Task: estimate the r²SCAN result for a (100)-oriented Co<sub>5</sub>Ru surface in C2/m (film thickness 18.3 Å).
Answer: magnetic moment 1.7 μB per atom